First-principles data

compound; system; method; remark; result
ZrO2 (polar orthorhombic, No. 29) doped with Mg and W on 6.25% and 6.25% of the cation sites respectively; fully relaxed, one Zr28Mg2W2O64 special quasirandom structure (SQS), single-domain, x_1 along the long axis and x_3 along P, with P referenced to fluorite; HSE06; not checked against measurements; "elastic stiffness constant C11 263 GPa; elastic stiffness constant C22 369 GPa; elastic stiffness constant C33 368 GPa; elastic stiffness constant C23 113 GPa; elastic stiffness constant C13 63 GPa; elastic stiffness constant C12 96 GPa"
polar Pca2₁ phase of Hf0.5Zr0.5O2 with 12.5 cat.% La and F on 6.25% of anion sites; fully relaxed, one Hf14Zr14La4O60F4 special quasirandom structure (SQS), single-domain, x_1 along the long axis and x_3 along P, with P referenced to fluorite; r²SCAN; not checked against measurements; "elastic stiffness constant C11 289 GPa; elastic stiffness constant C22 349 GPa; elastic stiffness constant C33 359 GPa; elastic stiffness constant C23 132 GPa; elastic stiffness constant C13 100 GPa; elastic stiffness constant C12 118 GPa"
o-HfO2 (Pca2_1) anion-doped with Se on 3.12% of the anion sublattice; stress-free Hf32O62Se2 cell, monodomain, 1 = long axis, 3 = polarization direction with fluorite as the nonpolar reference; GGA-PBEsol; not checked against measurements; "elastic stiffness constant C11 369 GPa; elastic stiffness constant C22 345 GPa; elastic stiffness constant C33 344 GPa; elastic stiffness constant C23 126 GPa; elastic stiffness constant C13 114 GPa; elastic stiffness constant C12 166 GPa"
(Be, Ti)-codoped w-AlN with Be on 4.17% and Ti on 4.17% of cation sites; single-domain, fully relaxed Al44Be2Ti2N48 supercell, one special quasi-random structure; r²SCAN; not checked against measurements; "elastic stiffness constant C11 393 GPa; elastic stiffness constant C12 138 GPa; elastic stiffness constant C13 110 GPa; elastic stiffness constant C33 362 GPa; elastic stiffness constant C44 120 GPa"
yttrium- and cerium-doped Pca2_1 HfO2 with the two dopants on 6.25% and 3.12% of the cation sites respectively and 1.56% of the O sites vacant for charge compensation; fully relaxed, one Hf29Y2CeO63 special quasirandom structure (SQS), single-domain, x_1 along the long axis and x_3 along P, with P referenced to fluorite; HSE06; not checked against measurements; "elastic stiffness constant C11 354 GPa; elastic stiffness constant C22 399 GPa; elastic stiffness constant C33 398 GPa; elastic stiffness constant C23 129 GPa; elastic stiffness constant C13 107 GPa; elastic stiffness constant C12 137 GPa"
(Li, Ga)-codoped w-ZnO with Li on 16.7% and Ga on 16.7% of cation sites; single-domain, fully relaxed Zn32Li8Ga8O48 supercell, one special quasi-random structure; r²SCAN+rVV10; not checked against measurements; "elastic stiffness constant C11 181 GPa; elastic stiffness constant C12 102 GPa; elastic stiffness constant C13 90 GPa; elastic stiffness constant C33 181 GPa; elastic stiffness constant C44 38 GPa"
polar orthorhombic (Pca21) Hf0.5Zr0.5O2 with N on 3.12% of the anion sites and compensating vacancies on 1.56% of the O sites; (001) film at -2% biaxial strain, one quasi-random Hf16Zr16O61N2 cell, single domain, axis 1 the long one and 3 along the polarization as counted from fluorite; GGA-PBEsol; not checked against measurements; "elastic stiffness constant C11 439 GPa; elastic stiffness constant C22 392 GPa; elastic stiffness constant C33 418 GPa; elastic stiffness constant C23 153 GPa; elastic stiffness constant C13 142 GPa; elastic stiffness constant C12 198 GPa"
polar Pca2₁ phase of Hf0.5Zr0.5O2 with 6.25 cat.% Li and compensating vacancies on 4.69% of O sites; fully relaxed, one Hf15Zr15Li2O61 special quasirandom structure (SQS), single-domain, x_1 along the long axis and x_3 along P, with P referenced to fluorite; r²SCAN; "not checked against measurements; the polar phase is strongly distorted"; "elastic stiffness constant C11 281 GPa; elastic stiffness constant C22 372 GPa; elastic stiffness constant C33 385 GPa; elastic stiffness constant C23 126 GPa; elastic stiffness constant C13 90 GPa; elastic stiffness constant C12 121 GPa"
polar orthorhombic (Pca21) HfO2 with Sc on 3.12% of the cation sites and V on 3.12% of the cation sites; stress-free, one quasi-random Hf30ScVO64 cell, single domain, axis 1 the long one and 3 along the polarization as counted from fluorite; LDA; not checked against measurements; "elastic stiffness constant C11 333 GPa; elastic stiffness constant C22 376 GPa; elastic stiffness constant C33 368 GPa; elastic stiffness constant C23 108 GPa; elastic stiffness constant C13 83 GPa; elastic stiffness constant C12 113 GPa"
polar o-Hf0.75Zr0.25O2 with 6.25% of the cations replaced by Ti; fully relaxed, one Hf23Zr7Ti2O64 special quasirandom structure (SQS), single-domain, x_1 along the long axis and x_3 along P, with P referenced to fluorite; r²SCAN; not checked against measurements; "elastic stiffness constant C11 315 GPa; elastic stiffness constant C22 393 GPa; elastic stiffness constant C33 388 GPa; elastic stiffness constant C23 118 GPa; elastic stiffness constant C13 78 GPa; elastic stiffness constant C12 112 GPa"
wurtzite GaN with Mg on 16.7% of the cation sites and Ti on 16.7% of the cation sites; (0001) film at +2% biaxial strain, one quasi-random Ga32Mg8Ti8N48 cell, single domain; LDA; not checked against measurements; "elastic stiffness constant C11 280 GPa; elastic stiffness constant C12 115 GPa; elastic stiffness constant C13 108 GPa; elastic stiffness constant C33 243 GPa; elastic stiffness constant C44 84 GPa"
Ga-doped wurtzite Zn0.67Mg0.33O with Ga on 4.17% of cation sites and charge-compensating vacancies on 2.08% of cation sites; single-domain, fully relaxed Zn29Mg16Ga2O48 supercell, one special quasi-random structure; HSE06; not checked against measurements; "elastic stiffness constant C11 201 GPa; elastic stiffness constant C12 108 GPa; elastic stiffness constant C13 94 GPa; elastic stiffness constant C33 183 GPa; elastic stiffness constant C44 46 GPa"